RbCsH2I4 [#97] by PBEsol → reciprocal of the direction-averaged inverse hole effective mass 0.823 m_e, shear modulus (VRH average) 4.49 GPa, Hill-averaged Young's modulus 11.62 GPa, elastic tensor component C11 16.41 GPa, elastic tensor component C12 9.21 GPa
Rb5H4Cl [#71] by r²SCAN+D4 (remark: doubtful) → reciprocal of the direction-averaged inverse hole effective mass 1.720 m_e
LuNa3I6 [#146] by PBEsol → reciprocal of the direction-averaged inverse hole effective mass 0.719 m_e, shear modulus (VRH average) 5.84 GPa, Hill-averaged Young's modulus 15.53 GPa, elastic tensor component C11 21.82 GPa, elastic tensor component C12 11.35 GPa
SrGa2SiN4 [I-42m] by TASK → reciprocal of the direction-averaged inverse hole effective mass 1.509 m_e
CdPb4Te5 [#71] by r²SCAN (remark: doubtful) → reciprocal of the direction-averaged inverse hole effective mass 0.288 m_e
PdRb2SSe [#44] by TASK (remark: doubtful) → reciprocal of the direction-averaged inverse hole effective mass 1.345 m_e
Pb4CaS5 [#71] by r²SCAN+rVV10 → reciprocal of the direction-averaged inverse hole effective mass 0.222 m_e
CdGaAlSSe3 [P1] by r²SCAN (remark: doubtful: two programs disagree under PBEsol) → reciprocal of the direction-averaged inverse hole effective mass 0.591 m_e
BiAlCa2O6 [#146] by LDA (remark: doubtful) → reciprocal of the direction-averaged inverse hole effective mass 2.846 m_e
RbCuSe [P63/mmc] by OFR2 → reciprocal of the direction-averaged inverse hole effective mass 0.162 m_e
Sr4SbPBr2 [#119] by LDA → reciprocal of the direction-averaged inverse hole effective mass 0.421 m_e, shear modulus (VRH average) 21.00 GPa, Hill-averaged Young's modulus 52.30 GPa, largest normal-mode wavenumber at the simulation cell's Brillouin-zone center 254.3 cm^-1, alloy formation enthalpy from the I41/amd parent compounds Sr2SbBr and Sr2PBr 14.28 meV atom⁻¹, Poisson's ratio from the Hill-averaged bulk and shear moduli 0.245
Hg2AgBSe4 [#31] by r²SCAN → reciprocal of the direction-averaged inverse hole effective mass 0.186 m_e, largest normal-mode wavenumber at the simulation cell's Brillouin-zone center 558.7 cm^-1
InCuSiSe4 [#82] by PBEsol → reciprocal of the direction-averaged inverse hole effective mass 0.311 m_e, shear modulus (VRH average) 19.72 GPa, Hill-averaged Young's modulus 50.49 GPa, elastic tensor component C11 58.12 GPa, elastic tensor component C12 21.11 GPa
rock salt cesium fluoride, biaxially strained by +0.75% in the (001) plane by PBEsol (remark: doubtful) → reciprocal of the direction-averaged inverse hole effective mass 1.783 m_e
In2ScAl2N5 [R3m] by HLE17 → reciprocal of the direction-averaged inverse hole effective mass 0.847 m_e
FeAsF6 [#148] by r²SCAN (remark: not the ground state) → reciprocal of the direction-averaged inverse hole effective mass 1.000 m_e, highest spin magnetic moment among all atomic sites 4.155 μB
MgAs3P [#7] by BEEF-vdW (remark: doubtful: the gap is so narrow that the bands may be inverted) → reciprocal of the direction-averaged inverse hole effective mass 0.296 m_e
Mg2Be2SeTe3 [#160] by PBEsol → reciprocal of the direction-averaged inverse hole effective mass 0.430 m_e, shear modulus (VRH average) 18.66 GPa, Hill-averaged Young's modulus 49.61 GPa, elastic tensor component C11 79.33 GPa, elastic tensor component C12 30.67 GPa
AgCd2InS4 [I-42m] by TASK → reciprocal of the direction-averaged inverse hole effective mass 0.581 m_e
Al4NPAs2 [#82] by r²SCAN (remark: doubtful) → reciprocal of the direction-averaged inverse hole effective mass 1.208 m_e
SrBaKRbBr6 [#146] by r²SCAN (remark: doubtful) → reciprocal of the direction-averaged inverse hole effective mass 1.528 m_e
In2BaO4 [#227] by mTASK (remark: doubtful) → reciprocal of the direction-averaged inverse hole effective mass 2.965 m_e
Sb2OSSe [#12] by r²SCAN+D3(BJ)-ATM → reciprocal of the direction-averaged inverse hole effective mass 0.945 m_e
TiSi2C3 [#156] by GLLB-SC → reciprocal of the direction-averaged inverse hole effective mass 0.708 m_e
AlCdAsS [#160] by AK13 → reciprocal of the direction-averaged inverse hole effective mass 0.391 m_e
Mg2SnGeP4 [I-4] by r²SCAN → reciprocal of the direction-averaged inverse hole effective mass 0.336 m_e
KLuO2 [P63/mmc] by LDA → reciprocal of the direction-averaged inverse hole effective mass 1.230 m_e, shear modulus (VRH average) 62.34 GPa, Hill-averaged Young's modulus 155.9 GPa, elastic tensor component C11 229.7 GPa, elastic tensor component C12 64.20 GPa
Mg2NBr [R3m] by PBEsol → reciprocal of the direction-averaged inverse hole effective mass 0.766 m_e
Ca6Si2SO [#12] by HISS → reciprocal of the direction-averaged inverse hole effective mass 0.259 m_e
La2CdBaO5 [#71] by OFR2 → reciprocal of the direction-averaged inverse hole effective mass 1.056 m_e
SnCdAg2SSe3 [#8] by r²SCAN (remark: doubtful: the gap is so narrow that the bands may be inverted) → reciprocal of the direction-averaged inverse hole effective mass 0.145 m_e
sodium tin trichloride (NaSnCl3) [#161] by mBEEF → reciprocal of the direction-averaged inverse hole effective mass 1.874 m_e